Computed values

At the r2SCAN level, MgGaF₅ (C222₁, No. 20) shows a vibrational free energy at 50 K of 59 meV atom⁻¹, a vibrational free energy at 100 K of 58 meV atom⁻¹, a vibrational free energy at 200 K of 49 meV atom⁻¹, a vibrational free energy at 298 K of 32 meV atom⁻¹, a vibrational free energy at 600 K of -57 meV atom⁻¹ and a vibrational free energy at 1000 K of -231 meV atom⁻¹.
According to r2SCAN, ordered Sr₀.₅Ca₀.₅ZnF₄ (I4̄, No. 82) has a vibrational free energy at 50 K of 45 meV atom⁻¹, a vibrational free energy at 100 K of 42 meV atom⁻¹, a vibrational free energy at 200 K of 28 meV atom⁻¹, a vibrational free energy at 298 K of 4 meV atom⁻¹, a vibrational free energy at 600 K of -109 meV atom⁻¹ and a vibrational free energy at 1000 K of -316 meV atom⁻¹.
At the r2SCAN level, Y₂RuO₆ (P2₁/c, No. 14) shows a vibrational free energy at 50 K of 64 meV atom⁻¹, a vibrational free energy at 100 K of 62 meV atom⁻¹, a vibrational free energy at 200 K of 53 meV atom⁻¹, a vibrational free energy at 298 K of 36 meV atom⁻¹, a vibrational free energy at 600 K of -52 meV atom⁻¹ and a vibrational free energy at 1000 K of -225 meV atom⁻¹.
According to r2SCAN, C40 tantalum disilicide has a vibrational free energy at 50 K of 48 meV atom⁻¹, a vibrational free energy at 100 K of 47 meV atom⁻¹, a vibrational free energy at 200 K of 36 meV atom⁻¹, a vibrational free energy at 298 K of 17 meV atom⁻¹, a vibrational free energy at 600 K of -84 meV atom⁻¹ and a vibrational free energy at 1000 K of -275 meV atom⁻¹.
At the r²SCAN+rVV10 level, Bi2MnSe4 (C2/m) shows a vibrational free energy at 50 K of 19 meV atom⁻¹, a vibrational free energy at 100 K of 12 meV atom⁻¹, a vibrational free energy at 200 K of -16 meV atom⁻¹, a vibrational free energy at 298 K of -56 meV atom⁻¹, a vibrational free energy at 600 K of -222 meV atom⁻¹ and a vibrational free energy at 1000 K of -503 meV atom⁻¹.
According to r2SCAN, KVOF₄ (P2₁/c, No. 14) has a vibrational free energy at 50 K of 57 meV atom⁻¹, a vibrational free energy at 100 K of 53 meV atom⁻¹, a vibrational free energy at 200 K of 39 meV atom⁻¹, a vibrational free energy at 298 K of 15 meV atom⁻¹, a vibrational free energy at 600 K of -94 meV atom⁻¹ and a vibrational free energy at 1000 K of -295 meV atom⁻¹.
According to r2SCAN, defect chalcopyrite zinc gallium sulfide has a vibrational free energy at 50 K of 42 meV atom⁻¹, a vibrational free energy at 100 K of 39 meV atom⁻¹, a vibrational free energy at 200 K of 24 meV atom⁻¹, a vibrational free energy at 298 K of 0.0 meV atom⁻¹, a vibrational free energy at 600 K of -115 meV atom⁻¹ and a vibrational free energy at 1000 K of -327 meV atom⁻¹.
According to r²SCAN+rVV10, Ba₂AlGeP (P2₁/m, No. 11) has a vibrational free energy at 50 K of 27 meV atom⁻¹, a vibrational free energy at 100 K of 22 meV atom⁻¹, a vibrational free energy at 200 K of -3 meV atom⁻¹, a vibrational free energy at 298 K of -38 meV atom⁻¹, a vibrational free energy at 600 K of -188 meV atom⁻¹ and a vibrational free energy at 1000 K of -447 meV atom⁻¹.
According to r²SCAN+U, CrReO₄ (C2/m, No. 12) has a vibrational free energy at 50 K of 78 meV atom⁻¹, a vibrational free energy at 100 K of 77 meV atom⁻¹, a vibrational free energy at 200 K of 71 meV atom⁻¹, a vibrational free energy at 298 K of 59 meV atom⁻¹, a vibrational free energy at 600 K of -12 meV atom⁻¹ and a vibrational free energy at 1000 K of -161 meV atom⁻¹.
At the r2SCAN level, cadmium monoxide (R3m, No. 160) shows a vibrational free energy at 50 K of 46 meV atom⁻¹, a vibrational free energy at 100 K of 42 meV atom⁻¹, a vibrational free energy at 200 K of 25 meV atom⁻¹, a vibrational free energy at 298 K of -1 meV atom⁻¹, a vibrational free energy at 600 K of -121 meV atom⁻¹ and a vibrational free energy at 1000 K of -337 meV atom⁻¹.
At the r²SCAN+rVV10 level, ferroelastic trilead bis(orthophosphate) shows a vibrational free energy at 50 K of 72 meV atom⁻¹, a vibrational free energy at 100 K of 69 meV atom⁻¹, a vibrational free energy at 200 K of 53 meV atom⁻¹, a vibrational free energy at 298 K of 31 meV atom⁻¹, a vibrational free energy at 600 K of -73 meV atom⁻¹ and a vibrational free energy at 1000 K of -264 meV atom⁻¹.
According to r2SCAN, PuB6 (Pm-3m) has a vibrational free energy at 50 K of 113 meV atom⁻¹, a vibrational free energy at 100 K of 112 meV atom⁻¹, a vibrational free energy at 200 K of 105 meV atom⁻¹, a vibrational free energy at 298 K of 94 meV atom⁻¹, a vibrational free energy at 600 K of 34 meV atom⁻¹ and a vibrational free energy at 1000 K of -94 meV atom⁻¹.
At the r²SCAN+U level, Y₂NiRhO₆ (P2₁/c, No. 14) shows a vibrational free energy at 50 K of 62 meV atom⁻¹, a vibrational free energy at 100 K of 61 meV atom⁻¹, a vibrational free energy at 200 K of 52 meV atom⁻¹, a vibrational free energy at 298 K of 36 meV atom⁻¹, a vibrational free energy at 600 K of -51 meV atom⁻¹ and a vibrational free energy at 1000 K of -222 meV atom⁻¹.
According to r²SCAN+U, Ni2FeRhO6 (R3) has a vibrational free energy at 50 K of 67 meV atom⁻¹, a vibrational free energy at 100 K of 66 meV atom⁻¹, a vibrational free energy at 200 K of 60 meV atom⁻¹, a vibrational free energy at 298 K of 46 meV atom⁻¹, a vibrational free energy at 600 K of -33 meV atom⁻¹ and a vibrational free energy at 1000 K of -193 meV atom⁻¹.
According to r²SCAN+U, Co₃Al₂Si₃O₁₂ (Ia3̄d, No. 230) has a vibrational free energy at 50 K of 86 meV atom⁻¹, a vibrational free energy at 100 K of 85 meV atom⁻¹, a vibrational free energy at 200 K of 79 meV atom⁻¹, a vibrational free energy at 298 K of 66 meV atom⁻¹, a vibrational free energy at 600 K of -4 meV atom⁻¹ and a vibrational free energy at 1000 K of -150 meV atom⁻¹.
At the r2SCAN level, omeiite (OsAs₂) shows a vibrational free energy at 50 K of 37 meV atom⁻¹, a vibrational free energy at 100 K of 35 meV atom⁻¹, a vibrational free energy at 200 K of 21 meV atom⁻¹, a vibrational free energy at 298 K of -4 meV atom⁻¹, a vibrational free energy at 600 K of -121 meV atom⁻¹ and a vibrational free energy at 1000 K of -336 meV atom⁻¹.
At the r2SCAN level, delafossite PdRhO₂ shows a vibrational free energy at 50 K of 70 meV atom⁻¹, a vibrational free energy at 100 K of 69 meV atom⁻¹, a vibrational free energy at 200 K of 59 meV atom⁻¹, a vibrational free energy at 298 K of 43 meV atom⁻¹, a vibrational free energy at 600 K of -42 meV atom⁻¹ and a vibrational free energy at 1000 K of -209 meV atom⁻¹.
According to r²SCAN+rVV10, Na2SrMgBi2 (Pmc21) has a vibrational free energy at 50 K of 20 meV atom⁻¹, a vibrational free energy at 100 K of 13 meV atom⁻¹, a vibrational free energy at 200 K of -15 meV atom⁻¹, a vibrational free energy at 298 K of -54 meV atom⁻¹, a vibrational free energy at 600 K of -220 meV atom⁻¹ and a vibrational free energy at 1000 K of -499 meV atom⁻¹.
At the r²SCAN+rVV10 level, C4H5FO2 (P21/c) shows a vibrational free energy at 50 K of 201 meV atom⁻¹, a vibrational free energy at 100 K of 199 meV atom⁻¹, a vibrational free energy at 200 K of 192 meV atom⁻¹, a vibrational free energy at 298 K of 180 meV atom⁻¹, a vibrational free energy at 600 K of 125 meV atom⁻¹ and a vibrational free energy at 1000 K of 13 meV atom⁻¹.
According to r2SCAN, ordered Ta₀.₅Nb₀.₅ON (C2/m, No. 12) has a vibrational free energy at 50 K of 71 meV atom⁻¹, a vibrational free energy at 100 K of 70 meV atom⁻¹, a vibrational free energy at 200 K of 61 meV atom⁻¹, a vibrational free energy at 298 K of 45 meV atom⁻¹, a vibrational free energy at 600 K of -39 meV atom⁻¹ and a vibrational free energy at 1000 K of -206 meV atom⁻¹.
At the r2SCAN level, barium closo-dodecaborate (P31c, No. 159) shows a vibrational free energy at 50 K of 188 meV atom⁻¹, a vibrational free energy at 100 K of 188 meV atom⁻¹, a vibrational free energy at 200 K of 184 meV atom⁻¹, a vibrational free energy at 298 K of 178 meV atom⁻¹, a vibrational free energy at 600 K of 140 meV atom⁻¹ and a vibrational free energy at 1000 K of 52 meV atom⁻¹.
At the r2SCAN level, HfZrO4 (I41md) shows a vibrational free energy at 50 K of 67 meV atom⁻¹, a vibrational free energy at 100 K of 66 meV atom⁻¹, a vibrational free energy at 200 K of 56 meV atom⁻¹, a vibrational free energy at 298 K of 39 meV atom⁻¹, a vibrational free energy at 600 K of -47 meV atom⁻¹ and a vibrational free energy at 1000 K of -218 meV atom⁻¹.
At the r2SCAN level, In₃O₂F₅ (Pnma, No. 62) shows a vibrational free energy at 50 K of 54 meV atom⁻¹, a vibrational free energy at 100 K of 52 meV atom⁻¹, a vibrational free energy at 200 K of 41 meV atom⁻¹, a vibrational free energy at 298 K of 22 meV atom⁻¹, a vibrational free energy at 600 K of -76 meV atom⁻¹ and a vibrational free energy at 1000 K of -262 meV atom⁻¹.
At the r2SCAN level, natrolite (Na₂Al₂Si₃O₁₀·2H₂O) shows a vibrational free energy at 50 K of 127 meV atom⁻¹, a vibrational free energy at 100 K of 126 meV atom⁻¹, a vibrational free energy at 200 K of 119 meV atom⁻¹, a vibrational free energy at 298 K of 106 meV atom⁻¹, a vibrational free energy at 600 K of 37 meV atom⁻¹ and a vibrational free energy at 1000 K of -102 meV atom⁻¹.
According to r2SCAN, K₃Sc₃SnS₈ (R3̄m, No. 166) has a vibrational free energy at 50 K of 36 meV atom⁻¹, a vibrational free energy at 100 K of 33 meV atom⁻¹, a vibrational free energy at 200 K of 17 meV atom⁻¹, a vibrational free energy at 298 K of -9 meV atom⁻¹, a vibrational free energy at 600 K of -131 meV atom⁻¹ and a vibrational free energy at 1000 K of -353 meV atom⁻¹.
At the r2SCAN level, Nd₂MgRuO₆ (P2₁/c, No. 14) shows a vibrational free energy at 50 K of 61 meV atom⁻¹, a vibrational free energy at 100 K of 60 meV atom⁻¹, a vibrational free energy at 200 K of 50 meV atom⁻¹, a vibrational free energy at 298 K of 33 meV atom⁻¹, a vibrational free energy at 600 K of -57 meV atom⁻¹ and a vibrational free energy at 1000 K of -232 meV atom⁻¹.
At the r²SCAN+rVV10 level, Cu2CdGeTe3Se (Cm) shows a vibrational free energy at 50 K of 22 meV atom⁻¹, a vibrational free energy at 100 K of 16 meV atom⁻¹, a vibrational free energy at 200 K of -10 meV atom⁻¹, a vibrational free energy at 298 K of -48 meV atom⁻¹, a vibrational free energy at 600 K of -207 meV atom⁻¹ and a vibrational free energy at 1000 K of -477 meV atom⁻¹.
According to r2SCAN, Na₂Tl₂B₁₀O₁₇ (C2/c, No. 15) has a vibrational free energy at 50 K of 114 meV atom⁻¹, a vibrational free energy at 100 K of 112 meV atom⁻¹, a vibrational free energy at 200 K of 103 meV atom⁻¹, a vibrational free energy at 298 K of 89 meV atom⁻¹, a vibrational free energy at 600 K of 19 meV atom⁻¹ and a vibrational free energy at 1000 K of -121 meV atom⁻¹.
According to r²SCAN+rVV10, Rb2PtCl6 (Fm-3m) has a vibrational free energy at 50 K of 28 meV atom⁻¹, a vibrational free energy at 100 K of 22 meV atom⁻¹, a vibrational free energy at 200 K of -2 meV atom⁻¹, a vibrational free energy at 298 K of -36 meV atom⁻¹, a vibrational free energy at 600 K of -185 meV atom⁻¹ and a vibrational free energy at 1000 K of -442 meV atom⁻¹.
According to r²SCAN+rVV10, Cu₃TaTe₃S (R3m, No. 160) has a vibrational free energy at 50 K of 27 meV atom⁻¹, a vibrational free energy at 100 K of 22 meV atom⁻¹, a vibrational free energy at 200 K of -1 meV atom⁻¹, a vibrational free energy at 298 K of -35 meV atom⁻¹, a vibrational free energy at 600 K of -181 meV atom⁻¹ and a vibrational free energy at 1000 K of -436 meV atom⁻¹.
At the r2SCAN level, Sr2TbCu2GaO7 (Ima2) shows a vibrational free energy at 50 K of 55 meV atom⁻¹, a vibrational free energy at 100 K of 52 meV atom⁻¹, a vibrational free energy at 200 K of 41 meV atom⁻¹, a vibrational free energy at 298 K of 20 meV atom⁻¹, a vibrational free energy at 600 K of -80 meV atom⁻¹ and a vibrational free energy at 1000 K of -270 meV atom⁻¹.
According to r2SCAN, Hf₅Si₃ (P6₃/mcm, No. 193) has a vibrational free energy at 50 K of 36 meV atom⁻¹, a vibrational free energy at 100 K of 32 meV atom⁻¹, a vibrational free energy at 200 K of 15 meV atom⁻¹, a vibrational free energy at 298 K of -13 meV atom⁻¹, a vibrational free energy at 600 K of -140 meV atom⁻¹ and a vibrational free energy at 1000 K of -367 meV atom⁻¹.